NbS8Sb2Ta, freestanding sheet
functional: GGA-PBEsol
remark: doubtful: it includes the strain energy of another functional's geometry
mixing enthalpy ΔH_mix with respect to SbNbS4 and SbTaS4 in the same 2D structure: -0.745 meV per atom